Simulation summary

Sn2LiNa3O6 (P1); MS0 (remark: doubtful: it includes the strain energy of another functional's geometry); alloy formation enthalpy from the C2/c parent compounds Na2SnO3 and Li2SnO3 18.95 meV/atom